First-principles data

| Compound | Symmetry | System | Functional | Remark | Result |
|---|---|---|---|---|---|
| ordered Ge0.5Si0.5O2 | Cmmm | using the SnSiO4 cell parameters | CAM-B3LYP | - | calculated lowest direct band-gap energy E_dir 6.199 eV |
| Fe4YMg | F-43m | - | PET-OMat-S (machine-learned potential) | - | lowest optical phonon frequency at Γ (imaginary shown as negative) 159.2 cm^-1 |
| InV6Sb | Pm-3 | - | r²SCAN+SOC | - | average DOS within approximately ±0.2 eV of the Fermi level 1.420 states/eV per atom |
| ordered Sn0.25Ge0.75 | R-3m | uniaxially strained by +1% along [11-20] | r2SCAN | - | unit-cell edge length c 40.94 Å; mass density 5.377 g/cm3; mean nearest-neighbour distance 2.495 Å; min. Ge–1NN distance 2.457 Å; longest Ge bond length in the first coordination shell 2.604 Å; mean transverse normal strain -0.206 % |
| LuFeO3 | R-3c | - | LAK | doubtful: it includes the strain energy of another functional's geometry | E_form -2.73 eV/atom |
| YLaO4 | P1 | +4.5% biaxial (010) strain at constant perpendicular cell length | r²SCAN+rVV10 | - | E_strain 40.81 meV per atom; average in-plane stress (σ_xx + σ_yy)/2 (tensile > 0) 9.268 GPa |
| In3Pd2 | P-3m1 | uniaxially strained by +2.4% along [0001] | r2SCAN | - | calculated band gap E_g 0.00 eV |
| BSi2As | I-42d | at a pressure of 1.5 GPa | r²SCAN+D4 | - | calculated band gap E_g 0.23 eV |